Simulation summary

| Compound | System | Functional | Energy of mixing from InS and InTe as such sheets [meV/atom] |
|---|---|---|---|
| ordered InTe0.75S0.25 | isolated sheet | MACE-MPA-0 (machine-learned potential) | 14.91 |